r²SCAN+rVV10 gives the reaction OctPO3H2 → C8H18O3P* + H* (by O-H scission; OctPO3H2 = octylphosphonic acid) on Cu(111) (clean surface) (1.48 nm² supercell) (remark: crowded by its periodic images) a dTS(O–H) of the bond cleaved in the reaction of 1.39 Å, a lower bound on the imaginary frequency of the transition state of 1187 cm^-1 and a zero-point energy difference between the transition state and the separated reactants of -0.25 eV.
r²SCAN+rVV10 predicts that the reaction Hhfac → hfac* + H* (by O-H scission; Hhfac = hexafluoroacetylacetone (enol)) on W(110) (clean surface) (1.13 nm² supercell) has a dTS(O–H) of the bond cleaved in the reaction of 1.18 Å, a lower bound on the imaginary frequency of the transition state of 1466 cm^-1 and a zero-point energy difference between the transition state and the separated reactants of -0.24 eV.